Computed values

W(CO)<sub>6</sub> adsorbed on clean Si(100)-(2×2), primitive cell, buckled dimers, coverage 0.85 per nm², reacted: split into WC5O5 (on Si) and CO (on Si), 1 W-C bond opened / r²SCAN+rVV10 (remark: this method missed its lab check; other products may be lower) / energy of reactive adsorption from the gas phase, negative for exothermic adsorption: -1.84 eV
orthorhombic NiSi (nickel silicide) (Pnma, orthorhombic), free-standing (100) slab, 0.77 nm thick,, 12 atomic layers, both faces Si-terminated and cut 0.87 Å above the next Ni layer, with 5.4 H atoms/nm² adsorbed in an ordered layer on the top face, 300 K, current along [010] / RPBE on rescaled r²SCAN geometries (remark: not checked against measurements) / G<sub>ball</sub>/W: 6.55 G₀/nm / area-normalized ballistic conductance: 0.651 ×10¹⁵ S/m² / area-normalized ballistic conductance relative to bulk: 1.16 / conductivity relative to bulk at the same constant relaxation time: 0.603 / ballistic conductance ratio G/G<sub>clean</sub> (same crystallographic direction): 1.04
the gas-phase reaction MoCl4(OH) → MoCl3(OH) + Cl / a collision-limit estimate on r²SCAN-D4//PBE0-D3(BJ) (remark: not checked against measurements) / log10 of an upper bound on the high-pressure rate constant in s⁻¹ at 200 °C: -9.5 / log10 of an upper bound on the high-pressure rate constant in s⁻¹ at 300 °C: -4.9 / log10 of an upper bound on the high-pressure rate constant in s⁻¹ at 400 °C: -1.6
clean Mo(110), ordered monolayer of the phosphonic acid C4H11O3P (R-PO(OH)2 → RPO3H* + ½ H2, R = butyl), 3.58 molecules per nm², 1 per cell / rev-vdW-DF2 (remark: not checked against measurements) / energy of reaction per attached molecule starting from the unfunctionalised substrate and the gas (negative if downhill): -2.96 eV / reaction energy per unit area relative to the uncoated surface and gas-phase molecules (negative = favorable): -10.6 eV/nm² / work function of the bare surface: 4.86 eV
amorphous HfO2 between TiN(001) electrodes with 5.2 more O per nm², O atom (bonded to 1 Ti at 1.80 Å and 2 Hf at 2.08 to 2.21 Å; bonded to the added Ti; 3.9 Å into the amorphous HfO2 from the electrode's outer plane) at Ti on Hf's site (2.6 Å into the amorphous HfO2 from the electrode's outer plane) in a stack / PBEsol ΔSCF on r²SCAN geometries (remark: atoms' shifts narrowly missed their lab check; one small model of the interface; the stack has a lower, rebuilt form) / ΔBE (O 1s, same atom, with defect minus without): 0.05 eV / initial-state contribution to the O 1s core-level shift relative to the same atom without the defect: 0.42 eV / final-state contribution to the O 1s core-level shift relative to the same atom without the defect: -0.37 eV
wurtzite GaN, As dopant on a Ga site (As<sub>Ga</sub>), neutral, 1e20 defects/cm³, averaged over directions / HSE06 (partly with r²SCAN force constants) + T-matrix and Boltzmann transport (remark: the same calculation in r2SCAN missed its lab check) / κ<sub>L</sub> reduction at 300 K: 51 % / defect contribution to the thermal resistivity at 300 K: 4.3 m K/kW
bare TiN(100) versus amorphous Al2O3 with 7.2 OH per nm², initial uptake of bis(ethylbenzene)molybdenum after the inhibitor bis(dimethylamino)dimethylsilane (100 Pa; a layer with a one-molecule gap in each cell wherever it stays), precursor at 10 Pa / transition-state theory on r²SCAN+rVV10 (no better than guessing on published processes) (remark: this method missed its lab check on sticking probabilities; first steps on ideal surfaces, not a film's selectivity; one patch of a glass that a learned potential made; the limits are for a further step that takes 1 s or no time; the slab has a lower form; this approach missed its lab check on selectivity; uptake on TiN(100) is rough) / lower limit of the base-10 logarithm of the rate of uptake on TiN(100) relative to that on Al<sub>2</sub>O<sub>3</sub> at 150 °C: 0.0 / upper end of the estimated range of log10 of the TiN(100)-to-Al<sub>2</sub>O<sub>3</sub> uptake rate ratio at 150 °C: 19.5
titanium at the [1-10] tilt Σ11 (332) symmetric coincidence-site-lattice grain boundary in FCC Cu, one solute atom per 1.20 nm² / r2SCAN (remark: not checked against measurements) / segregation energy to the free surface, referenced to a substitutional solute in bulk Cu, most favourable site on either fracture surface (negative favours segregation): -0.19 eV
the first transition state in the aqueous cleavage of the Al-O bond of AlF2(H2O)-OAl(OH)2(H2O) (a cluster model of Al2O3) by HF with H3O⁺, 3 further explicit waters, etchant at 1 mol/L, its parts already together, a path on which the metal first binds the new group; at this point: Al-F forms / B3LYP-D4/C-PCM / d(Al–O) for the bond to the leaving group: 1.796 Å / abs(ν<sub>imag</sub>): 74 cm-1 / aluminum–fluorine separation along the forming bond: 2.735 Å / angle between the forming bond and the leaving-group bond: 70 degrees
gas-phase reaction MoCl5 + Si(NH2)4 → Mo(NHSi(NH2)3)Cl4 + HCl, second reactant: a molecular model of an amino group; surface modeled: silicon nitride / ωB97X-D3(BJ) / Mo–Cl bond distance (reacting bond, first reactant): 2.28 Å / Mo-Cl Mayer BO (reacting bond, reactant 1): 1.13 / Hirshfeld charge q_Mo in reactant 1: 0.65 e / separation between the H and N atoms of the second reactant's reacting bond: 1.01 Å / second-reactant Mayer bond order for the H–N bond that undergoes reaction: 0.95
formation of the BCl(NH<sub>2</sub>)⁺/NH<sub>2</sub>⁻ ion pair in electron collisions with free BCl(NH<sub>2</sub>)<sub>2</sub> molecules / ωB97M-V//ωB97X-D3(BJ) (remark: not checked against measurements) / thermodynamic energy threshold E<sub>thr</sub> at 0 K: 11.60 eV
aqueous cleavage of the Si-H bond of Si(SiH3)(NH2)(OH)-H (a cluster model of silicon with nitrogen) by HF, 3 further explicit waters, etchant at 1 mol/L, an alternative to the lowest path found, associative path / r²SCAN-D4/SMD//B3LYP-D4 (remark: this method missed its lab check) / ΔG‡ at 25 °C (maximum rise in G from the reactants or any prior minimum): 91.5 kJ mol⁻¹
NEt3 adsorbed on amorphous SiO2 with 2.1 OSiMe3 and 2.1 OH per nm², coverage 0.69 per nm², intact / r²SCAN+rVV10 (remark: one small patch, and a learned potential made the glass; the surface is metastable, as it has a lower form) / surface preparation energy (distortion to the adsorption geometry): 0.02 eV / adsorbate contribution to the deformation energy: 0.00 eV / interaction energy between the distorted adsorbate and distorted surface: -0.59 eV / nonlocal dispersion contribution to the adsorption energy: -0.40 eV
aqueous cleavage of the Si-H bond of SiH(SiH3)2-H (a cluster model of silicon) by HF2⁻ with NH4⁺, 3 further explicit waters, etchant at 1 mol/L, its parts already together, associative path / B3LYP-D4/C-PCM (remark: this method missed its lab check) / Gibbs free energy increase at 25 °C between the two points that define the ωB97M-V barrier: 98.7 kJ mol⁻¹
polar orthorhombic (Pca21) Hf0.5Zr0.5O2 with Se on 3.12% of the anion sites, stress-free, one quasi-random Hf16Zr16O62Se2 cell / r2SCAN (remark: not checked against measurements) / ⟨ε<sub>∞</sub>⟩: 5.18
bare TiN(100), N atom (in C6H18HfN3; bonded to 2 C and Hf) of the adsorbed product of the step Hf(NMe2)4 → Hf(NMe2)3* + NMe2*, coverage 0.86 per nm² / r²SCAN ΔSCF on r²SCAN+rVV10 geometries (remark: its lab check passed, but had no case like this; the program warned about the relaxation's electronic state; the product may have lower forms; the hole is probably overscreened in this small cell) / N 1s BE (vs. E<sub>F</sub>, one-point calibration to experiment): 399.19 eV / nitrogen 1s core-electron binding energy shift (ΔCEBE) from the same level in the substrate: 1.97 eV / final-state contribution to the N 1s core-level shift relative to the substrate peak: 1.38 eV